Calculated properties

GGA-PBEsol predicts that Mo3Nb4Ru (Pmmm, #47) has a lowest optical phonon at the zone centre (negative if imaginary) of 101.9 cm⁻¹.